1. AuInS2 (P6_3/mmc), temperature: 300: Boltzmann equation in PET-MAD (on a structure that the potential relaxed and DFT didn't) κ-weighted median phonon MFP (MLIP, BTE, 300 K) 47.8 nm
2. CTc3U (Pm-3m), (111)-oriented surface: GGA-PBEsol workfunction 4.71 eV
3. Ba3InN (C2/m): r²SCAN magnetization M 0.00 μB per atom
4. CsLuS2 (P-3m1): r²SCAN atomic volume 28.0 Å³/atom
5. LuTe (P-6m2): r2SCAN+rVV10, from the Fermi surface mean plasma frequency 2.96 eV
6. F4IO2Sb (P-1): r2SCAN+D4 density 4.59 g/cc, formation energy with respect to competing phases -13 meV atom⁻¹
7. Cd2MgO6Te (P2_1/c): G0W0 with spin-orbit coupling theoretical electronic band gap 3.85 eV
8. nepheline (NaAlSiO4) (P63): r2SCAN+rVV10 density 2.78 g/cc, formation energy with respect to competing phases 30 meV atom⁻¹, E_coh per atom 5.98 eV per atom; vs measured: density 2.623 g/cm³ (nepheline, hexagonal, 298 K)